Calculated properties

formula & method & net change in energy since the start [eV] \\
\hline
Si: the Si(001) surface with 2 Cl and 2 Ge added, structure 1778d3 & PBEsol & -0.44 \\